First-principles data

Neutral antisite Se on the S sublattice (Se_S) in Cu2Ba2SSe2 [#12] (28-atom supercell, referenced to the pure elements) was studied in PET-MAD-S 1.6 (machine-learned potential), where its ΔEf equals 0.5 eV.
Within HSE06 hybrid DFT, neutral interstitial Ga (Ga_i) in Al4GaRhSc [#123] (28-atom supercell, referenced to the pure elements) (remark: doubtful: it includes the strain energy of another functional's geometry) is found to have a ΔEf of 2.1 eV.
A neutral O vacancy (5-fold site) in Ac2CoSnO6 [C2/m] (30-atom cell, from the pure elements) was studied in DFT (PBEsol) (remark: not the ground state), where its ΔEf equals 4.1 eV.
A neutral Sr monovacancy (V_Sr) in Y2Mg9Sr [#166] (48-atom supercell, referenced to the pure elements) was studied in HSE06 hybrid DFT (remark: doubtful: it includes the strain energy of another functional's geometry), where its ΔEf equals 2.2 eV.
A neutral Ag monovacancy (V_Ag) (13-fold site) in Zn2Ag5Mg5 [#12] (36-atom supercell, referenced to the pure elements) was studied in SG4 (remark: doubtful: it includes the strain energy of another functional's geometry), where its ΔEf equals 1.1 eV.
A neutral O vacancy (next to 2 Nb) in Ca2Nb3O8 [C2/m] (26-atom cell, from the pure elements) was studied in r2SCAN meta-GGA (remark: doubtful: a missing or small moment may come from starting with too little spin, or none), where its ΔEf equals 6.1 eV.
Within r2SCAN meta-GGA, a neutral Ag monovacancy (V_Ag) in SnAg2SiTe4 [#42] (32-atom supercell, referenced to the pure elements) is found to have a ΔEf of 0.2 eV.
Within optB88-vdW, neutral interstitial O (O_i) in Au2Ba5O8 [#139] (30-atom supercell, referenced to the pure elements) is found to have a ΔEf of 0.1 eV.
Within BLYP, neutral interstitial Ge (Ge_i) in Ge2Si [#20] (germanium-rich, 24 atoms/cell) (remark: doubtful: it includes the strain energy of another functional's geometry) is found to have a ΔEf of 3.4 eV.
A neutral Zr-on-Sn antisite in Zr5GaSn2 [C2/c] (32-atom cell, from the pure elements) was studied in r2SCAN+SOC (remark: doubtful: it includes the strain energy of another functional's geometry), where its ΔEf equals 2.4 eV.
A neutral Sn monovacancy (V_Sn) (site 5 of 5) in Sn7CdO8 [#38] (32-atom supercell, referenced to the pure elements) was studied in r2SCAN+rVV10 (remark: doubtful: it includes the strain energy of another functional's geometry), where its ΔEf equals 3.8 eV.
A neutral F monovacancy (V_F) in K2RbH2F [#139] (30-atom supercell, referenced to the pure elements) was studied in DFT (PBEsol), where its ΔEf equals 6.1 eV.
A neutral O interstitial in VNi2Zn [P4/mmm] (32-atom cell, from the pure elements) was studied in HSE06 hybrid DFT (remark: doubtful: it includes the strain energy of another functional's geometry), where its ΔEf equals 0.2 eV.
Within HSE06 hybrid DFT, a neutral Zr monovacancy (V_Zr) in WTa2ZrC4 [#119] (32-atom supercell, referenced to the pure elements) (remark: doubtful: it includes the strain energy of another functional's geometry) is found to have a ΔEf of 4.6 eV.
Within r2SCAN+D3(BJ), a neutral Hf interstitial in Hf4SSe7 [Pm] (24-atom cell, from the pure elements) (remark: doubtful) is found to have a ΔEf of -0.9 eV.
Within r2SCAN+D3(BJ), a neutral Hg vacancy (site 1 of 4) in CdHg4Se3Te2 [Cm] (30-atom cell, from the pure elements) (remark: doubtful: it includes the strain energy of another functional's geometry) is found to have a ΔEf of 2.0 eV.
Within r2SCAN meta-GGA, a neutral Rb monovacancy (V_Rb) in NbRb2Br4I2 [#139] (36-atom supercell, referenced to the pure elements) (remark: doubtful: a missing or small moment may come from starting with too little spin, or none) is found to have a ΔEf of 2.9 eV.
Within vdW-DF-cx, a neutral Si monovacancy (V_Si) in Ni3PtGeSi3 [#146] (32-atom supercell, referenced to the pure elements) (remark: doubtful: it includes the strain energy of another functional's geometry) is found to have a ΔEf of -0.6 eV.
A neutral As monovacancy (V_As) (next to 4 In) in GaIn4B2As7 [#44] (28-atom supercell, referenced to the pure elements) was studied in HSE06 hybrid DFT (remark: doubtful: it includes the strain energy of another functional's geometry), where its ΔEf equals 2.1 eV.
A neutral Pt-on-Co antisite in CoPt4 [I4/mmm] (25-atom cell, Co-rich) was studied in PET-OMat-S (machine-learned potential), where its ΔEf equals 0.4 eV.
Within optB88-vdW, neutral interstitial Si (Si_i) in ZnPt7Si2 [#139] (30-atom supercell, referenced to the pure elements) (remark: doubtful: it includes the strain energy of another functional's geometry) is found to have a ΔEf of 1.4 eV.
A neutral Au monovacancy (V_Au) (7-fold site) in BiAu3Mg4 [#166] (32-atom supercell, referenced to the pure elements) was studied in MACE-MPA-0 (machine-learned potential), where its ΔEf equals 0.9 eV.
A neutral B monovacancy (V_B) in SrBa2B2O6 [#12] (33-atom supercell, referenced to the pure elements) was studied in HSE06 hybrid DFT (remark: doubtful: it includes the strain energy of another functional's geometry), where its ΔEf equals 11.3 eV.
Within r2SCAN+D3(BJ)-ATM, a neutral interstitial O atom (O_i) in Al3Ga3In2Sb8 [#1] (32-atom supercell, referenced to the pure elements) is found to have a ΔEf of -2.3 eV.